At the optB86b-vdW on r2SCAN geometries level, Si hopping between interstitial positions in TaTiN2 (I41/amd) (alloy with ordered site occupancies) (remark: not checked against measurements) shows an energy of the true interstitial above the lowest form, where it takes a host atom's site of 0.15 eV.